{"compound": "Al2SiCN2", "space_group": "Cmc21", "method": "r²SCAN", "bulk modulus [GPa]": 214}
{"compound": "Mn5FeBi6", "space_group": "R-3", "method": "r²SCAN", "bulk modulus [GPa]": 51}
{"compound": "GaCu3", "space_group": "Pm-3m", "method": "r²SCAN", "bulk modulus [GPa]": 150}
{"compound": "Ta3BC2", "space_group": "Cmcm", "method": "r²SCAN", "bulk modulus [GPa]": 317}